Compound  Symmetry  Functional  Density of states within about 0.2 eV of the Fermi level [states/eV per atom]  Mean Fermi velocity [10⁵ m/s]
TiAlCu2  #99  PBE  0.635  3.658